First-principles data

Task: estimate the DFT (r2SCAN) result for Al5 Cu3 Ni1 Pt1 in Cm, No. 8.
Answer: ⟨d⟩ from the Pt site to its 11 NNs 2.626 angstrom

Q: What does DFT (PBEsol) give for Al6 Co6 Ti1 in Immm, No. 71 (-2% biaxial strain in the (001) plane)?
A: The a-axis length is 4.766 angstrom, the b is 7.827 angstrom, the unit-cell parameter c is 8.479 angstrom, the ρ is 5.915 g/cc, the average nearest-neighbor distance ⟨dNN⟩ is 2.418 angstrom and the d_min(Ti–first shell) is 2.590 angstrom.

Q: What does DFT (r2SCAN) give for Bi1 Br1 Ca1 Se2 in C2/m, No. 12?
A: The directionally averaged hole effective mass (harmonic mean) is 1.776 mₑ.

Q: What does DFT (r2SCAN) give for C3 Sc1 Tl3 in P6_3/mmc, No. 194?
A: The ρ is 9.655 g/cc, the average nearest-neighbor distance ⟨dNN⟩ is 2.349 angstrom, the a-axis length is 3.742 angstrom, the unit-cell parameter c is 19.69 angstrom and the mean first-shell distance ⟨R⟩ for the Tl site is 2.382 angstrom.

Q: What does SOGGA give for Ag3 Cu4 Hf4 Pd1 in Pmm2, No. 25?
A: The density of states within about 0.4 eV of the Fermi energy is 0.445 states/eV per atom.

Q: What does DFT (r2SCAN) give for Cr1 Ni3 in Pmmm, No. 47 (+1.5% biaxial strain in the (001) plane, other dimensions held)?
A: The total magnetic moment per atom is 0.93 Bohr magnetons per atom.

Q: What does DFT (LDA) give for Au1 Si1 Y1 in P6_3/mmc, No. 194?
A: The density of states within about 0.2 eV of the Fermi energy is 0.390 states/eV per atom.

Task: estimate the DFT (r2SCAN) result for Pd6 Rh1 W1 in P4/mmm, No. 123.
Answer: V/N 14.7 Å3/atom

Q: What does HISS+SOC give for Au2 Bi2 Sb1 Sn1 in Cm, No. 8?
A: The theoretical band gap is 0.00 eV.

Q: What does DFT (r2SCAN) give for In2PbZnCl6 in R-3?
A: The ρ is 4.202 g/cc, the average nearest-neighbor distance ⟨dNN⟩ is 2.644 angstrom, the a-axis length is 7.585 angstrom, the unit-cell parameter c is 17.01 angstrom and the ⟨d⟩ from the Zn site to its 6 NNs is 2.463 angstrom.

Task: estimate the DFT (PBEsol) result for Ca1 La2 Mg1 O5 in Immm, No. 71.
Answer: electron band mass 1.13 mₑ

Task: estimate the DFT (PBEsol) result for C1 In1 Lu3 in Pm-3m, No. 221 (+1.6% biaxial strain in the (110) plane).
Answer: V/N 21.6 Å3/atom